Relaxed structures from a DFT study of Mg on Al's site next to a vacancy of Al in AlN (P63mc)

They can include metastable forms, forms that only their symmetry keeps from distorting, and reference structures, such as a clean host or a free molecule. Many lattices were held, and may come from another functional. Learned potentials proposed many of the starting structures, and made any amorphous part.

A supercell with the defect (78 Al, 1 Mg and 80 N atoms, net moment 2 μB), relaxed in HSE06:
159
Lattice="-12.4285 0 0 6.2142 -5.3817 9.9579 -1.5536 13.4542 0" pbc="T T T"
Al -12.421 1.821 0.013
Al -9.322 1.815 -0.001
Al -3.115 1.807 0.005
Al -7.757 4.49 0.001
Al -1.561 4.493 0
Al -12.424 7.165 0.004
Al -9.313 7.164 0.004
Al -3.118 7.155 0.003
Al -1.569 9.797 0.011
Al -10.852 9.86 0.01
Al -4.665 9.867 0.013
Al -9.31 12.545 0.002
Al -6.227 12.565 0.011
Al -3.17 12.581 0.013
N -7.765 -0.897 1.906
N -4.662 -0.895 1.906
N -1.564 -0.892 1.91
N -9.319 1.796 1.903
N -6.214 1.789 1.896
N -3.109 1.796 1.902
N -0.004 1.802 1.912
N -10.878 4.483 1.896
N -7.763 4.487 1.908
N -4.659 4.481 1.892
N -1.556 4.487 1.9
N -9.317 7.17 1.91
N -6.212 7.176 1.904
N -3.108 7.172 1.899
N 0 7.174 1.901
N -10.873 9.861 1.908
N -7.767 9.87 1.895
N -4.659 9.869 1.905
N -1.556 9.853 1.908
N -10.88 -0.899 2.021
Al -10.877 0.89 2.497
Al -7.772 0.895 2.486
Al -4.661 0.898 2.491
Al -1.551 0.903 2.495
Al -9.326 3.583 2.477
Al -6.208 3.58 2.475
Al -3.105 3.588 2.488
Al -0.003 3.59 2.491
Al -10.878 6.273 2.479
Al -7.763 6.279 2.483
Al -4.656 6.272 2.479
Al -1.553 6.278 2.488
Al -9.32 8.976 2.479
Al -6.215 8.978 2.48
Al -3.11 8.966 2.493
Al 0.006 8.97 2.494
Al -10.883 11.665 2.497
Al -7.771 11.665 2.491
Al -4.665 11.663 2.497
Al -1.549 11.663 2.497
N -9.308 -1.799 4.406
N -6.212 -1.788 4.39
N -3.11 -1.789 4.391
N -0.016 -1.805 4.405
N -7.767 0.902 4.392
N -4.659 0.899 4.391
N -1.553 0.899 4.394
N 1.551 0.913 4.406
N -9.327 3.591 4.377
N -6.207 3.584 4.372
N -3.104 3.586 4.387
N -0.002 3.593 4.394
N -7.76 6.281 4.412
N -4.655 6.271 4.373
N -1.551 6.277 4.385
N 1.552 6.274 4.376
N -9.316 8.974 4.375
N -6.215 8.98 4.374
N -3.109 8.966 4.387
N 0.002 8.968 4.394
Al 1.55 -0.899 4.949
Al -7.765 4.478 4.922
Al -9.324 7.18 4.924
Al -6.2 7.184 4.935
Al -7.767 -0.894 4.979
Al -4.66 -0.895 4.98
Al -1.555 -0.897 4.982
Al -9.324 1.796 4.974
Al -6.213 1.793 4.974
Al -3.105 1.793 4.979
Al -0.001 1.797 4.98
Al -4.657 4.48 4.967
Al -1.555 4.486 4.978
Al 1.552 4.484 4.972
Al -3.103 7.174 4.969
Al 0.001 7.175 4.972
Al -7.769 9.873 4.968
Al -4.657 9.872 4.971
Al -1.556 9.863 4.983
Al 1.558 9.867 4.978
N -7.768 4.233 6.806
N -5.979 7.314 6.816
N 2.895 7.3 6.808
N -6.221 -3.57 6.864
N -3.088 -3.566 6.862
N 0.002 -3.593 6.883
N 3.104 -3.58 6.88
N -7.769 -0.889 6.88
N -4.657 -0.898 6.881
N -1.549 -0.891 6.881
N 1.548 -0.9 6.866
N -6.206 1.783 6.878
N -3.104 1.789 6.88
N -0.003 1.796 6.883
N 3.1 1.783 6.877
N -4.651 4.469 6.863
N -1.554 4.485 6.881
N 1.546 4.481 6.88
N -3.085 7.18 6.859
N -0.006 7.175 6.872
Al -6.217 -1.776 7.473
Al -3.096 -1.781 7.475
Al 0.001 -1.797 7.461
Al 3.101 -1.78 7.459
Al -7.768 0.9 7.469
Al -4.65 0.89 7.472
Al -1.551 0.896 7.472
Al 1.543 0.884 7.46
Al -6.154 3.56 7.5
Al -3.097 3.576 7.475
Al -0.011 3.581 7.473
Al 3.049 3.554 7.499
Al -4.584 6.236 7.503
Al 1.501 6.247 7.501
Al -1.552 6.279 7.474
Al -3.108 8.968 7.469
Al 0.001 8.97 7.47
Al 3.115 9.037 7.502
Al -6.211 9.064 7.503
N -4.664 -4.331 9.337
N -4.535 6.2 9.336
N -1.556 -4.487 9.368
N 1.556 -4.482 9.37
N 4.657 -4.467 9.381
N -6.23 -1.766 9.369
N -3.09 -1.766 9.373
N 0.001 -1.797 9.366
N 3.104 -1.787 9.363
N -4.656 0.896 9.371
N -1.545 0.897 9.373
N 1.547 0.888 9.364
N 4.657 0.904 9.369
N -6.204 3.577 9.378
N -3.092 3.56 9.372
N 0.003 3.588 9.372
N 3.082 3.558 9.375
N -1.533 6.279 9.368
N 1.523 6.277 9.376
N 4.537 6.207 9.533
Mg -6.179 7.199 9.917
Al -0.005 -3.592 9.952
Al -4.66 -0.9 9.953
Al 1.55 -0.903 9.951
Al 0.002 1.795 9.956
Al -1.554 4.487 9.954

A supercell with the defect (78 Al, 1 Mg and 80 N atoms), relaxed in HSE06:
159
Lattice="-12.4285 0 0 6.2142 -5.3817 9.9579 -1.5536 13.4542 0" pbc="T T T"
Al -12.421 1.82 0.014
Al -9.322 1.815 0
Al -3.114 1.806 0.005
Al -7.757 4.49 0.002
Al -1.561 4.493 0.001
Al -12.424 7.164 0.006
Al -9.313 7.164 0.004
Al -3.118 7.155 0.004
Al -1.568 9.795 0.019
Al -10.852 9.86 0.012
Al -4.663 9.867 0.015
Al -9.309 12.545 0.003
Al -6.225 12.564 0.011
Al -3.167 12.579 0.019
N -7.765 -0.898 1.907
N -4.661 -0.895 1.907
N -1.564 -0.892 1.915
N -9.319 1.796 1.904
N -6.214 1.789 1.897
N -3.109 1.795 1.903
N -0.004 1.802 1.913
N -10.878 4.482 1.896
N -7.764 4.486 1.908
N -4.659 4.481 1.894
N -1.557 4.487 1.901
N -9.317 7.17 1.91
N -6.212 7.176 1.904
N -3.108 7.171 1.9
N -0.001 7.173 1.902
N -1.556 9.85 1.916
N -10.873 9.86 1.909
N -7.766 9.87 1.895
N -4.659 9.869 1.906
N -10.879 -0.899 2.027
Al -10.877 0.89 2.499
Al -7.772 0.895 2.487
Al -4.661 0.898 2.492
Al -1.551 0.903 2.497
Al -9.326 3.583 2.478
Al -6.209 3.58 2.476
Al -3.105 3.588 2.489
Al -0.003 3.59 2.493
Al -10.879 6.272 2.478
Al -7.762 6.279 2.482
Al -4.657 6.272 2.48
Al -1.553 6.278 2.489
Al -9.32 8.976 2.479
Al -6.215 8.977 2.48
Al -3.111 8.965 2.496
Al 0.006 8.969 2.497
Al -10.883 11.664 2.5
Al -7.771 11.665 2.492
Al -4.665 11.663 2.499
Al -1.549 11.662 2.499
N -9.308 -1.799 4.408
N -6.212 -1.788 4.391
N -3.11 -1.789 4.393
N -0.016 -1.805 4.407
N -7.767 0.903 4.393
N -4.66 0.9 4.393
N -1.553 0.899 4.396
N 1.551 0.914 4.409
N -9.327 3.592 4.378
N -6.208 3.585 4.373
N -3.104 3.587 4.389
N -0.003 3.593 4.395
N -7.761 6.282 4.409
N -4.656 6.272 4.375
N -1.551 6.278 4.386
N 1.55 6.273 4.375
N -9.316 8.976 4.374
N -6.215 8.98 4.375
N -3.11 8.966 4.39
N 0.003 8.968 4.397
Al 1.551 -0.898 4.95
Al -7.766 4.479 4.922
Al -9.325 7.181 4.919
Al -6.202 7.185 4.935
Al -7.767 -0.894 4.98
Al -4.66 -0.895 4.981
Al -1.554 -0.897 4.983
Al -9.324 1.796 4.976
Al -6.213 1.794 4.975
Al -3.105 1.793 4.98
Al -0.001 1.797 4.982
Al -4.658 4.48 4.968
Al -1.555 4.486 4.979
Al 1.552 4.484 4.972
Al -3.105 7.174 4.97
Al 0.001 7.174 4.973
Al -7.769 9.874 4.968
Al -4.658 9.871 4.973
Al -1.556 9.862 4.984
Al 1.559 9.867 4.979
N -7.77 4.237 6.807
N -5.984 7.313 6.818
N 2.895 7.3 6.8
N -6.221 -3.569 6.864
N -3.089 -3.567 6.864
N 0.002 -3.593 6.884
N 3.104 -3.58 6.882
N -7.769 -0.889 6.881
N -4.657 -0.897 6.883
N -1.55 -0.891 6.883
N 1.549 -0.9 6.868
N -6.207 1.785 6.88
N -3.104 1.789 6.881
N -0.003 1.796 6.884
N 3.1 1.784 6.879
N -4.652 4.469 6.865
N -1.555 4.485 6.882
N 1.546 4.48 6.881
N -3.087 7.18 6.861
N -0.005 7.176 6.873
Al -6.217 -1.776 7.474
Al -3.097 -1.781 7.476
Al 0.001 -1.797 7.462
Al 3.102 -1.78 7.46
Al -7.768 0.901 7.471
Al -4.651 0.89 7.473
Al -1.551 0.895 7.473
Al 1.543 0.884 7.461
Al -6.156 3.562 7.502
Al -3.097 3.577 7.476
Al -0.011 3.581 7.474
Al 3.049 3.555 7.502
Al -4.586 6.235 7.505
Al 1.503 6.246 7.501
Al -1.552 6.278 7.475
Al -3.108 8.969 7.47
Al 0.001 8.971 7.471
Al 3.116 9.035 7.501
Al -6.211 9.064 7.504
N -4.664 -4.33 9.338
N -4.534 6.2 9.337
N -1.555 -4.487 9.369
N 1.556 -4.482 9.371
N 4.658 -4.47 9.381
N -6.23 -1.766 9.37
N -3.09 -1.766 9.373
N 0.001 -1.797 9.367
N 3.104 -1.788 9.364
N -4.656 0.896 9.372
N -1.545 0.897 9.374
N 1.547 0.888 9.365
N 4.657 0.904 9.37
N -6.204 3.576 9.38
N -3.092 3.561 9.374
N 0.004 3.588 9.372
N 3.084 3.558 9.378
N -1.532 6.279 9.369
N 1.526 6.277 9.376
N 4.543 6.203 9.553
Mg -6.176 7.2 9.923
Al -0.005 -3.592 9.954
Al -4.661 -0.901 9.954
Al 1.55 -0.903 9.952
Al 0.002 1.794 9.957
Al -1.554 4.486 9.954
